Computed values

Compound & Space group & Method & Result & experiment \\
\hline
Bi2 O7 Se1 & #1 & r2SCAN meta-GGA & elastic constant (C45) 6.0 GPa; elastic constant (C46) 0.0 GPa; elastic constant (C56) 0.0 GPa & - \\
C$_{12}$H$_{16}$Cl$_2$O$_3$S & #2 & r²SCAN+rVV10 shifted to the HSE06 gap & onset of direct absorption at 1 per μm 5.12 eV; calculated onset above band gap 0.08 eV; onset of direct absorption at 10 per μm 5.14 eV; direct absorption at 589 nm 0.00 per μm; efficiency of an ideal solar cell 0.5 μm thick by direct absorption 0.0 % & - \\
Am1 Ge1 Ni2 P1 & #107 & r2SCAN meta-GGA & magnetic moment 0.0 μB/atom & - \\
C1 Cl2 Hf1 Zr1 & #156 & HSE06 hybrid DFT & calculated band gap 0.0 eV & - \\
Pd6GeBi & P4/mmm & r2SCAN meta-GGA & quadrupole coupling size (Bi) 139 MHz; highest NQR line (Bi) 23.1 MHz & - \\
21R-carborundum & #160 & r2SCAN meta-GGA & electron density of states mass 1.7 m_e; effective density of conduction states at 300 K 5.5e+19 per cm³; distance to the next conduction band 0.25 eV; hole mass 1.2 m_e; hole density of states mass 2.4 m_e; effective density of valence states at 300 K 9.2e+19 per cm³ & SiC (6H, P63mc): hole mass = 1 m_e \\
CoRh2 & P4/nmm & r2SCAN meta-GGA & resistivity times mean free path along worst axis 10.4 ×10⁻¹⁶ Ω m²; spin polarisation of current 3 % & - \\
YTaRu2 & Fm-3m & r2SCAN meta-GGA & elastic constant (C11) 360 GPa; elastic constant (C12) 106 GPa; elastic constant (C44) 54.0 GPa & - \\
CsBaCoF6 & Imma & r²SCAN+U & mean Bader charge (Cs) 0.94 e; mean Bader charge (Ba) 1.73 e; mean Bader charge (Co) 1.98 e; mean Bader charge (F) -0.77 e & - \\
Ca1 O6 Os1 Ti1 & #5 & r2SCAN meta-GGA & hole mass (at 13° from the normal to the ab plane) 27 m_e & - \\
Mn1 Sn3 & #2 & r2SCAN meta-GGA & states at the Fermi level per eV per atom of its element (Mn 3d) 0.55; states at the Fermi level per eV per atom of its element (Sn 5s) 0.070; states at the Fermi level per eV per atom of its element (Sn 5p) 0.35 & - \\
SrCu6Ge2 & P4/mmm & r2SCAN meta-GGA & formation energy -0.2 eV/atom & - \\
Ag15 Pt1 & #187 & r2SCAN meta-GGA & mean interband ε2 from 800 to 2500 nm 18 & - \\
Br1 Cl1 Ra1 & #62 & r²SCAN+rVV10 & electrons per atom (filled shells, Br 4p) 5.8; band centre from the valence band top (filled shells, Br 4p) -0.82 eV; electrons per atom (filled shells, Cl 3p) 5.8; band centre from the valence band top (filled shells, Cl 3p) -1.46 eV & - \\
Ge6 La1 Rh4 & #121 & r2SCAN meta-GGA & mean Bader charge (La) 1.60 e; mean Bader charge (Rh) -0.65 e; mean Bader charge (Ge) 0.16 e & - \\
Hf1 Mn1 Rh1 Ti1 & #99 & r2SCAN meta-GGA & volume 15 Å³/atom & - \\
Sc6Zn2CN & Fm-3m & r2SCAN meta-GGA & site moments (Sc) 0.06 μB; site moments (Zn) 0.07 μB & - \\
BaZnSi & P63/mmc & r2SCAN meta-GGA & nearest neighbours (Zn–Si) 2.51 Å; nearest neighbours (Ba–Zn) 3.52 Å & - \\
Cu2 La1 Zr1 & #123 & r2SCAN meta-GGA & absorption of a small sphere in water (400 to 700 nm) 19 μm²/μm³; absorption of a small sphere in water (700 to 1350 nm) 6.8 μm²/μm³ & - \\
Cr3 Ni1 P4 & #6 & r2SCAN meta-GGA & bulk modulus 111 GPa & - \\
antiperovskite Co$_3$AlC & - & r2SCAN meta-GGA & mean Bader charge (Co) -0.16 e; mean Bader charge (Al) 1.67 e; mean Bader charge (C) -1.18 e & - \\
Al1 Ni12 Zn3 & #123 & r2SCAN meta-GGA & states at the Fermi level 0.63 per eV per atom & - \\
Pd1 Rh2 Sr8 & #2 & r2SCAN meta-GGA & plasma frequency 2.09 eV; rms Fermi velocity 3.52 ×10⁵ m/s; resistivity times mean free path 41.9 ×10⁻¹⁶ Ω m²; lowest plasma frequency 1.90 eV; highest plasma frequency 2.39 eV; resistivity times mean free path along best axis 32.9 ×10⁻¹⁶ Ω m² & - \\
hexagonal rubidium magnesium trifluoride & #194 & r2SCAN meta-GGA & electron density of states mass 0.49 m_e; effective density of conduction states at 300 K 8.5e+18 per cm³; distance to the next conduction band 0.69 eV; hole mass 11 m_e; hole density of states mass 10 m_e; effective density of valence states at 300 K 8.5e+20 per cm³ & - \\